According to r²SCAN, Li2NiF6 [No. 136] has a decomposition energy per F2 released of 2.26 eV per molecule and a first-step weight loss due to F2 release of 10.2 %. At the r2SCAN+rVV10 level, Pd(AsF6)2 [No. 2] shows a decomposition energy per F2 released of 4.56 eV per molecule and a first-step weight loss due to F2 release of 23.5 %. According to r²SCAN, MgRhF6 [No. 148] has a decomposition energy per F2 released of 2.69 eV per molecule and a first-step weight loss due to F2 release of 7.9 %. At the r²SCAN level, PdGeF6 [R-3] shows a decomposition energy per F2 released of 4.95 eV per molecule and a first-step weight loss due to F2 release of 13.0 %. At the r2SCAN+U level, K3CoF6 [No. 15] shows a decomposition energy per F2 released of 4.64 eV per molecule and a first-step weight loss due to F2 release of 6.5 %. At the r2SCAN+rVV10 level, RaCrF6 [No. 166] shows a decomposition energy per F2 released of 4.87 eV per molecule and a first-step weight loss due to F2 release of 4.8 %. At the r²SCAN level, EuAu2F8 [No. 97] shows a decomposition energy per F2 released of 3.14 eV per molecule and a first-step weight loss due to F2 release of 13.6 %. At the r²SCAN level, AgSnF6 [No. 2] shows a decomposition energy per F2 released of 3.03 eV per molecule and a first-step weight loss due to F2 release of 5.6 %. According to r2SCAN+rVV10, NaAgF4 [No. 140] has a decomposition energy per F2 released of 2.89 eV per molecule and a first-step weight loss due to F2 release of 9.2 %. At the r²SCAN level, NaBiF6 [No. 148] shows a decomposition energy per F2 released of 2.22 eV per molecule and a first-step weight loss due to F2 release of 11.0 %. At the r²SCAN level, LiBiF6 [No. 148] shows a decomposition energy per F2 released of 2.05 eV per molecule and a first-step weight loss due to F2 release of 11.5 %. According to r2SCAN+U, LiCrF5 [No. 15] has a decomposition energy per F2 released of 1.71 eV per molecule and a first-step weight loss due to F2 release of 6.2 %. According to r²SCAN, NaPdF5 [No. 15] has a decomposition energy per F2 released of 1.76 eV per molecule and a first-step weight loss due to F2 release of 4.2 %. According to r2SCAN+D4, PaXeF9 [P1] (species: F2) has a decomposition energy per F2 released of 1.68 eV per molecule and a first-step weight loss due to F2 release of 7.1 %. According to r²SCAN, Li2PdF6 [No. 136] has a decomposition energy per F2 released of 3.74 eV per molecule and a first-step weight loss due to F2 release of 16.2 %. According to r²SCAN, PdSnF8 [No. 44] has a decomposition energy per F2 released of 1.76 eV per molecule and a first-step weight loss due to F2 release of 5.0 %.